{"formula": "L12 FePt₃", "sg": "Pm3̄m, cubic", "xc": "HSE06+D3", "lattice constant a [Å]": 3.844, "lab value": "a = 3.866 Å (isoferroplatinum)"}